Q: What does DFT-PBEsol give for the Σ5 (110)/(71̄0) asymmetric tilt grain boundary with a [001] tilt axis in FCC Ir (remark: the same calculation in r2SCAN missed its lab check)?
A: The γGB is 2.002 J m-2.

Q: What does DFT-r2SCAN give for the Σ17 (410)[001] symmetric tilt grain boundary in rock-salt TaC (remark: not checked against measurements)?
A: The γGB is 2.269 J m-2 and the excess volume per unit interface area is 1.38 angstrom.

Task: estimate the DFT-PBEsol result for the [11̄0]-axis Σ11 (332) symmetric tilt CSL boundary in Ag (fcc) (remark: the same calculation in r2SCAN missed its lab check).
Answer: γGB 0.530 J m-2

Q: What does DFT-PBEsol give for the Σ9 (552)/(-1-12)[1-10] asymmetric tilt grain boundary in bcc W (remark: the same calculation in r2SCAN missed its lab check)?
A: The γGB is 2.717 J m-2.

Task: estimate the RPBE result for the Σ41 (910)[001] symmetric tilt grain boundary in fcc Cu (remark: the same calculation in r2SCAN missed its lab check; may depend on the cell's size).
Answer: γGB 0.625 J m-2

Task: estimate the DFT-PBEsol result for the Σ31 (7-32)[11-2] symmetric tilt grain boundary in rock-salt TiN (remark: not checked against measurements).
Answer: γGB 2.829 J m-2

Q: What does DFT-PBEsol give for the 54° (1̄0 3̄ 1̄)/(9 4 3̄) asymmetric grain boundary in θ-CuAl₂ (remark: not checked against measurements)?
A: The γGB is 0.59 J m-2.

Task: estimate the DFT-r2SCAN result for the Σ5 (210)[001] symmetric tilt grain boundary in bcc Nb (remark: this method missed its lab check).
Answer: γGB 1.200 J m-2 and interfacial excess volume per unit area 0.16 angstrom

Q: What does DFT-PBEsol give for the Σ9 (111)/(-1-15)[1-10] asymmetric tilt grain boundary in rock-salt HfN (remark: not checked against measurements; a lower structure may exist)?
A: The γGB is 2.143 J m-2.

Task: estimate the DFT-PBEsol result for the Σ29 (730)[001] symmetric tilt grain boundary in diamond-cubic Si (remark: not checked against measurements).
Answer: γGB 0.461 J m-2

Q: What does DFT-r2SCAN give for the β-Ga₂O₃ (3̄01) twin boundary (remark: not checked against measurements)?
A: The γGB is 1.076 J m-2 and the interfacial excess volume per unit area is 0.41 angstrom.

Q: What does DFT-r2SCAN give for the Σ3 (112)[1-10] symmetric tilt grain boundary in fluorite NiSi2 (remark: not checked against measurements)?
A: The γGB is 0.637 J m-2 and the excess volume per unit interface area is 0.15 angstrom.

Q: What does DFT-PBEsol give for the asymmetric 43.2° grain boundary (5 -8 4)/(-10 -2 1) (Σ35) in CsCl-type RhAl (remark: not checked against measurements)?
A: The γGB is 1.69 J m-2.

Task: estimate the DFT-PBEsol result for the (112) twin boundary in monoclinic HfO2 (remark: not checked against measurements; a lower structure may exist).
Answer: γGB 1.578 J m-2

Q: What does DFT-PBEsol give for the (303̄2) twin boundary in WC-type TaN (remark: not checked against measurements; a lower structure may exist)?
A: The γGB is 2.527 J m-2.

Q: What does DFT-PBEsol give for the Σ29 (730)[001] symmetric tilt grain boundary in fcc Al (remark: the same calculation in r2SCAN missed its lab check)?
A: The γGB is 0.613 J m-2.

Task: estimate the RPBE result for the [001] symmetric tilt boundary Σ17(410) in Rh (fcc) (remark: the same calculation in r2SCAN missed its lab check).
Answer: γGB 1.492 J m-2

Task: estimate the RPBE result for the asymmetric 61.9° grain boundary (1 -5 5)/(-7 -1 1) (Σ17) in fluorite AuAl2 (remark: not checked against measurements).
Answer: γGB 0.7 J m-2

Task: estimate the RPBE result for the Σ51 (117)[1-10] symmetric tilt grain boundary in CsCl-type NiAl (remark: not checked against measurements).
Answer: γGB 0.937 J m-2

Task: estimate the RPBE result for the Σ3 (22-1)/(001)[1-10] asymmetric tilt grain boundary in L12 Al3Sc (remark: not checked against measurements).
Answer: γGB 0.743 J m-2

Q: What does DFT-HSE06 give for the (401)[010] symmetrical tilt grain boundary in SnO₂ with the rutile structure (remark: not checked against measurements; a lower structure may exist)?
A: The γGB is 1.422 J m-2.

Q: What does DFT-r2SCAN give for the (21-33) twin boundary in WC-type WC (remark: not checked against measurements)?
A: The γGB is 3.857 J m-2 and the excess volume per unit interface area is 0.26 angstrom.

Q: What does DFT-r2SCAN give for the asymmetric 64° grain boundary (-2 1 -15)/(6 -3 5) in D022 Al3Ti (remark: not checked against measurements)?
A: The γGB is 1.24 J m-2.

Q: What does RPBE give for the Σ29 (730)[001] symmetric tilt grain boundary in bcc Fe (remark: the same calculation in r2SCAN missed its lab check)?
A: The γGB is 1.662 J m-2.